Hf2ReRu3Si2 in Pn-3m by DFT (PBE) => net magnetic moment 0.0 μB per atom
ZnMnN2 in I-42d by r2SCAN meta-GGA => density 5.48 g/cm³, cohesive energy 3.79 eV/atom, states at Fermi level 0.347 per eV per atom